Simulation summary

- K2NiAs2 (space group Cmcm), (100) surface, 9.6 Å film: DFT-LDA calculated band gap 0.00 eV
- Co9S8 (space group I4/mmm), Ni substituting for Co (6-fold site), 1 in 18: GGA-PBEsol substitution energy 0.46 eV
- NbTa₂Ge₄Si₂, (001) slab, approximately 13 Å thick, indexed in the ordered unit cell, with V on the outermost Ge sites: DFT-LDA net magnetic moment 0.12 μB/atom
- Ge2BiSb3Te8 (space group Pm), sheet, 1 layer: DFT-LDA (remark: doubtful) electron affinity 4.53 eV
- rock-salt MgO, (001) surface plane, 8.5-Å-thick slab: HSEsol calculated smallest direct gap 4.931 eV; vs measured: bulk MgO (rocksalt, Fm-3m): band gap 7.5 eV (direct)
- trigonal TiZr₂PbBa₂O₉ (space group P3m1, trigonal): GGA-PBE calculated band gap 2.56 eV
- tetragonal Zr₂HfN₃ (space group I4/mmm, tetragonal), point defect W(Hf), substitution level 1/5: GGA-PBE density of states within about 0.4 eV of the Fermi level 0.330 states/eV per atom
- monoclinic Pt₃IrGe₂Si₂ (space group Pm, monoclinic): GGA-PBE formation energy -0.57 eV/atom